Computed values

[HSE06-D3(BJ)//r2SCAN+rVV10] GaN(10-10) with each topmost Ga capped by one NH2 and each topmost N by one H, etch step *NH + HCl(g) → Cl (on 1 Ga) + *NH-H (HCl splitting its H-Cl bond), 0.99 nm² cell (remark: not checked against measurements; a barrierless path may exist; a higher saddle may lie on the way; the saddle covers only a later part of the step): activation barrier (from the start of the path) = 0.38 eV, transition-state energy (relative to the separated reactants) = 1.06 eV, overall barrier (largest rise from any state to a later one) = 1.06 eV
[r2SCAN] β-Si3N4 (space group P63/m), interstitial Si, net spin 1 μB at charge -3 and 0 μB at charge -4, in a metastable form at charge -3 (remark: an unsure charge correction): mass-weighted displacement ΔQ between the charge states (-3/-4) = 1.83 amu^½ Å, largest displacement of an atom between the charge states (-3/-4) = 0.19 Å
[PBEsol on HSE06 geometries] silicon, substitutional Te impurity (Te_Si), charge +1, spin 1/2, about Td symmetry, nucleus: Si with 4 Si at 2.35 to 2.36 Å, 5.76 Å from the atom with the most spin, mean of 12 alike (remark: probably depends on the cell's size; sensitive to the k-mesh): net spin on the atom (in its Voronoi cell) = 0.005 electrons
[r2SCAN] a-Ga2O3, Ga atom (neighbours O at 1.87, 1.90, 1.99 and 2.01 Å; nearest metal Ga at 2.75 Å; 2.1 Å from the defect) with the most spin in its sphere at interstitial H (charge 0; as a hydroxyl; nearest metals Ga at 2.1 Å, Ga at 2.5 Å, Ga at 2.6 Å, Ga at 3.0 Å and Ga at 3.0 Å) (remark: not checked against measurements; a learned potential made the glass; it may ionize in a larger cell; this method's Ga and In couplings were 30 to 70% too small in two measured radicals; the isotropic part lacks core polarization; this form is never the stable one in HSE06): isotropic ⁶⁹Ga hyperfine coupling = 2474 MHz, principal ⁶⁹Ga hyperfine value (smallest in size) = 2410 MHz, principal ⁶⁹Ga hyperfine value (middle in size) = 2412 MHz, principal ⁶⁹Ga hyperfine value (largest in size) = 2600 MHz
[HSE06] 4H-silicon carbide (space group P63mc, hexagonal), F–vacancy defect pair (F_C–V_Si), 4H polytype, charge +2, spin 3/2, on the hexagonal site of Si and the quasi-cubic site of C, about Cs symmetry, nucleus: F with 2 Si at 1.89 to 1.90 Å, part of the defect, 3.29 Å from the atom with the most spin (remark: a state with opposed spins is lower; not HSE06's ground state; in a test radical the isotropic part was over 25% off the all-electron value): isotropic ¹⁹F hyperfine coupling a = 4.88 MHz, axial ¹⁹F hyperfine coupling b (A∥ = a + 2b) = 4.18 MHz
[HSE06 on r2SCAN geometries] a-InGaZnO4 (low density, 4.75 g/cc), O atom (bonded to 2 In and 1 Ga at 1.83 to 2.13 Å), defect-free, quenched sample 1 (remark: such values missed their lab check; a learned potential made the glass): quadrupole coupling C_Q of ¹⁷O = 6.17 MHz
[LDA] polar orthorhombic (Pca21) Hf0.5Zr0.5O2 with In on 12.5% of the cation sites and Ta on 12.5% of the cation sites, stress-free, one quasi-random Hf12Zr12In4Ta4O64 cell, uniform polarization reversal through the tetragonal structure (remark: the same calculation in r2SCAN+rVV10 missed its lab check; real films switch at far lower fields): intrinsic coercive field from the path's steepest slope (forward) = 13.6 MV/cm, intrinsic coercive field from the path's steepest slope (backward) = 12.7 MV/cm
[optB88-vdW//r2SCAN+rVV10] pristine Mo(110), reaction MoOF4 → MoF4* + O* at a full inhibitor layer of aniline (bound by aniline → C6H6N* + ½ H2; 2.6 per nm²), 1.54 nm² cell (remark: not checked against measurements): reaction energy (from the separated reactants to the adsorbed products) = -1.17 eV
[ωB97M-V//ωB97X-D3(BJ)] gas-phase ion-pair formation e⁻ + GaH2(SiMe3) → GaH2⁻ + SiMe3⁺ + e⁻ (remark: not checked against measurements): thermochemical threshold energy at 0 K = 7.85 eV
[HSE06] polar orthorhombic (Pca21) ZrO2 with Nd on 6.25% of the cation sites and compensating vacancies on 1.56% of the O sites, stress-free, one quasi-random Zr30Nd2O63 cell, single domain, axis 1 the long one and 3 along the polarization as counted from fluorite (remark: not checked against measurements): elastic constant C44 = 83 GPa, elastic constant C55 = 69 GPa, elastic constant C66 = 104 GPa
[scalar-relativistic CCSD(T)] isolated neutral Si–Ru atom pair, lowest electronic state found, classical scattering by the repulsive part of the potential, by centre-of-mass energy (remark: not checked against measurements): momentum-transfer cross section (at 100 eV) = 3.60 Å², momentum-transfer cross section (at 300 eV) = 2.24 Å², momentum-transfer cross section (at 1000 eV) = 1.12 Å², momentum-transfer cross section (at 3000 eV) = 0.539 Å²
[RPBE//r2SCAN+rVV10] bulk LaF3 crystal (space group P-3c1), etch reaction LaF3(s) + H2O(g) → LaF2(OH)(g) + HF(g) (remark: only r2SCAN+rVV10 has a lab check's verdict): overall reaction energy per atom removed = 3.10 eV
[r2SCAN+rVV10] unsupported (110) nanosheet comprising 8 cationic layers of orthorhombic Pca21-HfO2, polar axis c, with 2 H2O taken up on each face per 36 Å² cell (remark: not checked against measurements): surface stress along the cell's 5.04 Å edge (positive if tensile) = -1.31 N/m, surface stress perpendicular to the cell's 5.04 Å edge (positive if tensile) = -1.06 N/m, magnitude of the shear surface stress along the cell's 5.04 Å edge = 0.00 N/m
[r2SCAN+rVV10] t-ZrO2 (110) slab in vacuum (P42/nmc, 6 cation layers), indexed on a 3.6 × 3.6 × 5.2 Å cell, with 1 H2O taken up on each face per 26 Å² cell (remark: not checked against measurements; it may have no barrier to the lower form; sensitive to the arrangement of H; only metastable): effective coordination number in cation layer 1 (counted from the face with the higher vacuum level) = 6.2, effective coordination number in cation layer 2 (counted from the face with the higher vacuum level) = 6.8, effective coordination number in cation layer 3 (counted from the face with the higher vacuum level) = 6.5, effective coordination number in cation layer 4 (counted from the face with the higher vacuum level) = 6.7, effective coordination number in cation layer 5 (counted from the face with the higher vacuum level) = 6.5, effective coordination number in cation layer 6 (counted from the face with the higher vacuum level) = 6.3
[CCSD(T)//ωB97X-D3(BJ)] gas-phase dissociative ionization e⁻ + AlMeEt → AlMe + C2H5⁺ + 2 e⁻ (remark: not checked against measurements): thermochemical threshold energy at 0 K = 9.68 eV
[LAK + Landauer transport] B1/fcc heterointerface with ZrN(001) ∥ Cu(111), listed from the bottom up, matched at 8:15 surface cells, strained by up to 1.3%, close-packed rows parallel (remark: the same calculation in r2SCAN missed its lab check on sharp joins of pure metals; an idealized interface): specific resistance = 1.97 fΩ m², mean electron reflection probability (incident from the lower ZrN) = 67.1 %, mean electron reflection probability (incident from the upper Cu) = 69.1 %, Landauer conductance per area = 0.3454 ×10¹⁵ S/m²
[PBEsol] fcc Ir (space group Fm-3m), Si on Ir's site next to a vacancy of Ir, in the lowest form on its migration path (remark: this method missed its lab check): relaxation volume = -6.6 Å³
[r2SCAN + Boltzmann transport with a constant mean free path] NaAlSi (space group P4/nmm), r2SCAN structure (remark: not checked against measurements): transverse orbital magnetoresistance Δρ/ρ (averaged over three axes, with field times mean free path at 100 T nm) = 6.6 %, transverse orbital magnetoresistance Δρ/ρ (averaged over three axes, with field times mean free path at 1000 T nm) = 160 %, longitudinal orbital magnetoresistance Δρ/ρ (averaged over three axes, with field times mean free path at 100 T nm) = 1.8 %, longitudinal orbital magnetoresistance Δρ/ρ (averaged over three axes, with field times mean free path at 1000 T nm) = 15 %
[CCSD(T)//ωB97X-D3(BJ)] gaseous NiF(OH), name: fluoro(hydroxo)nickel (remark: not checked against measurements): vertical ionization energy = 11.38 eV, adiabatic ionization energy = 11.19 eV, vertical electron affinity = 1.83 eV, adiabatic electron affinity = 1.98 eV, anion vertical detachment energy = 2.25 eV
[ωB97M(2)//PBE0-D3(BJ)] gas-phase reaction AlBr2Cl → AlBr2 + Cl (remark: not checked against measurements): reaction enthalpy at 298 K = 474.2 kJ/mol
[r2SCAN+rVV10] bare CoSi2(111), ending in a Si-Co-Si trilayer, surface Si atom (bonded to 3 Co and Si, and to Mo of the adsorbate; 0.1 Å above the adsorbate-free surface's top heavy atom) beside intact adsorbed Mo(CO)6, coverage 0.91 per nm² (remark: at best metastable, as a reacted form is lower): shortest bond length Si-Co = 2.23 Å, longest bond length Si-Co = 2.30 Å, bond length Si-Si = 2.55 Å, bond length Si-Mo (to the adsorbate) = 2.96 Å
[RPA@PBEsol on r2SCAN+rVV10 geometries] antiparallel (AP) bilayer SnS2 at 50% of the sliding displacement from AbC/AcB to AbC/BaC, at -4% biaxial strain, sites lettered from the bottom, anions in capitals (remark: not checked against measurements; sensitive to the layer spacing, which this method didn't relax): energy relative to AbC AcB stacking = 11.04 meV per unit cell
[RPBE on rescaled r2SCAN geometries] molybdenum phosphide (space group P-6m2, hexagonal), unsupported (0001) film with a thickness of 3.02 nm, made, 19 atomic layers, both faces Mo-terminated: density of states at the Fermi level = 0.568 states/(eV atom)
[r2SCAN+rVV10] coherent rutile TiO2/SiO2 multilayer with periodic (001) stacking, 3 and 3 cation planes in turn, stress-free, space group Amm2, the ideal rutile cell's axes a ≤ b (remark: not checked against measurements; the cell is polar, so this may be a frozen ferroelectric's response; undoped rutile TiO2 comes out much too soft): ionic polarization from formal charges = 16.8 μC/cm²